First-principles data

When Au2Ga2SSe3 [P3m1] is calculated with r²SCAN+rVV10 (remark: doubtful), the density of states at the Fermi level is 0.156 states/eV per atom. We ran DFT (LDA) on trigonal S2 Se2 Sn1 W1 [P3m1] and found that its density of states at the Fermi level is 0.256 states/eV per atom. We ran r²SCAN+rVV10 on InS [P63/mmc] (started as wurtzite) and found that its density of states at the Fermi level is 0.506 states/eV per atom, its average Fermi velocity is 5.692 10⁵ m/s and its relative total energy (P63/mmc phase taken as zero) is 270.9 meV per atom. We ran DFT-PBEsol on TaNbC [P3m1] and found that its density of states at the Fermi level is 0.255 states/eV per atom. We ran DFT-PBEsol on Zn2AsI [P-6m2] and found that its density of states at the Fermi level is 0.199 states/eV per atom and its average Fermi velocity is 5.870 10⁵ m/s. When hexagonal Ga2 Sr1 [P6/mmm] is calculated with DFT-PBE, the density of states at the Fermi level is 0.433 states/eV per atom and the average Fermi velocity is 5.652 10⁵ m/s. When hexagonal diamond Sn [P63/mmc] is calculated with DFT-PBEsol, the density of states at the Fermi level is 0.035 states/eV per atom. We ran DFT (LDA) on trigonal S2 V1 [P-3m1] (+3.6% biaxial (0001) strain at constant perpendicular cell length) and found that its density of states at the Fermi level is 0.949 states/eV per atom, its average Fermi velocity is 2.643 10⁵ m/s and its mean in-plane normal stress in the tension-positive convention is 7.796 GPa. When monoclinic Cu7 Zn1 [P2/m] (biaxial ε_∥ = +0.8%, (001) plane) is calculated with PW91, the density of states at the Fermi level is 0.286 states/eV per atom. We ran PW91 on orthorhombic Nb1 O1 S5 Ta1 Tl2 [Pmmm] (remark: doubtful) and found that its density of states at the Fermi level is 0.218 states/eV per atom. We ran DFT-r2SCAN on cubic CaRuO3 and found that its density of states at the Fermi level is 0.217 states/eV per atom, its spin polarisation near the Fermi level is -68.56 % and its highest spin magnetic moment among all atomic sites is 1.146 μ_B. We ran PW91 on cubic Co1 Ni1 Si1 [F-43m] (in the unit cell of PtNiSi) and found that its density of states at the Fermi level is 1.992 states/eV per atom, its average Fermi velocity is 1.487 10⁵ m/s, its spin polarisation near the Fermi level is -73.06 % and its highest spin magnetic moment among all atomic sites is 1.405 μ_B. We ran DFT (LDA) on a nanosheet of S2 Ta1 and found that its density of states at the Fermi level is 0.485 states/eV per atom. We ran WC on monoclinic Cu2 Ni1 Pt1 [C2/m] (under an applied pressure of 3 GPa) and found that its density of states at the Fermi level is 0.581 states/eV per atom and its average Fermi velocity is 4.630 10⁵ m/s. We ran DFT-PBE on a nanosheet of F4 Fe1 Mn1 and found that its density of states at the Fermi level is 1.315 states/eV per atom, its spin polarisation near the Fermi level is -100 % and its highest spin magnetic moment among all atomic sites is 4.652 μ_B. When SbGaSe2Te [R3m] is calculated with DFT (LDA), the density of states at the Fermi level is 0.134 states/eV per atom. In experiments on Ge (Fd-3m), the shear modulus is 54.8 GPa and the Young's modulus is 131.6 GPa (isotropic aggregate from single-crystal data). We ran DFT-PBE on simple cubic Ge [Pm-3m] and found that its density of states at the Fermi level is 0.483 states/eV per atom, its G_Hill is 22.14 GPa, its Young's modulus (Voigt–Reuss–Hill average) is 59.68 GPa, its C11 is 146.4 GPa, its C12 is 24.78 GPa and its C44 is 9.46 GPa. When Bi2TiAlO6 [P4/mmm] (at 9 GPa) is calculated with PBE+U, the density of states at the Fermi level is 0.306 states/eV per atom. We ran DFT-r2SCAN on half-Heusler LiAuSb (uniaxial strain ∥ [110]: +3%, transverse dimensions constant) and found that its density of states at the Fermi level is 0.423 states/eV per atom, its average Fermi velocity is 7.970 10⁵ m/s, its E(ε) − E(0) is 4.357 meV per atom and its axial stress under uniaxial loading (tensile positive) is 2.165 GPa. We ran DFT-PBE on layered LiTiO2 [R-3m] (+0.8% uniaxial strain along [1-100]) and found that its density of states at the Fermi level is 0.429 states/eV per atom, its average Fermi velocity is 4.035 10⁵ m/s, its E(ε) − E(0) is 0.640 meV per atom and its axial stress under uniaxial loading (tensile positive) is 1.999 GPa. When monoclinic Cu7 Ga1 [P2/m] is calculated with DFT-PBE, the density of states at the Fermi level is 0.330 states/eV per atom. When SrPbZrOsO6 [I-4] is calculated with DFT-PBEsol, the density of states at the Fermi level is 0.262 states/eV per atom, the spin polarisation near the Fermi level is -87.94 % and the highest spin magnetic moment among all atomic sites is 1.396 μ_B. When orthorhombic C1 Ge3 Si2 Sn2 [Fmm2] is calculated with rev-vdW-DF2, the density of states at the Fermi level is 0.019 states/eV per atom. We ran DFT-PBEsol on orthorhombic ordered FeSe0.75Te0.25 [Pmm2] (biaxial ε_∥ = -1%, (001) plane) and found that its density of states at the Fermi level is 0.950 states/eV per atom, its highest spin magnetic moment among all atomic sites is 1.766 μ_B, its E(ε) − E(0) is 1.642 meV per atom and its mean in-plane normal stress in the tension-positive convention is -1.819 GPa. When TiWAl [P-6m2] (at 7.5 GPa) is calculated with DFT-PBE, the density of states at the Fermi level is 0.432 states/eV per atom and the average Fermi velocity is 5.248 10⁵ m/s. We ran DFT-PBE on V2CO [R-3m] (at 6 GPa) and found that its density of states at the Fermi level is 0.499 states/eV per atom and its average Fermi velocity is 4.358 10⁵ m/s. We ran MS2 on tetragonal Ag1 Hg2 N1 [P4/mmm] and found that its density of states at the Fermi level is 0.386 states/eV per atom and its average Fermi velocity is 6.285 10⁵ m/s. We ran DFT-PBEsol on N1 Ti1 (-1% strain applied along the [001] axis) and found that its density of states at the Fermi level is 0.402 states/eV per atom, its average Fermi velocity is 7.395 10⁵ m/s, its E(ε) − E(0) is 1.938 meV per atom and its axial stress under uniaxial loading (tensile positive) is -6.574 GPa. When orthorhombic Ba1 Mn1 Pb1 Sb1 [Imm2] is calculated with vdW-DF-cx, the density of states at the Fermi level is 0.670 states/eV per atom and the highest spin magnetic moment among all atomic sites is 3.861 μ_B. We ran DFT-PBE on RuSi2 [Fm-3m] and found that its density of states at the Fermi level is 0.895 states/eV per atom and its average Fermi velocity is 5.061 10⁵ m/s. When cubic Ni1 S1 [Fm-3m] (biaxial ε_∥ = +0.5%, (001) plane) is calculated with DFT-r2SCAN, the density of states at the Fermi level is 0.625 states/eV per atom, the average Fermi velocity is 7.118 10⁵ m/s, the E(ε) − E(0) is 0.514 meV per atom and the mean in-plane normal stress in the tension-positive convention is 1.543 GPa. When rhombohedral Fe1 Ir3 Sn4 [R3] is calculated with DFT-PBE (remark: not the ground state), the density of states at the Fermi level is 0.595 states/eV per atom, the spin polarisation near the Fermi level is -65.61 % and the highest spin magnetic moment among all atomic sites is 1.689 μ_B.